Computed values

crystal  symmetry  system  theory  E_strained − E_unstrained [meV per atom]  average of the two in-plane principal stresses (tension taken as positive) [GPa]
MgZnO2  Pmmn  (100) biaxial strain, ε∥ = +1.5%, ε⊥ = 0  r²SCAN  5.399  6.032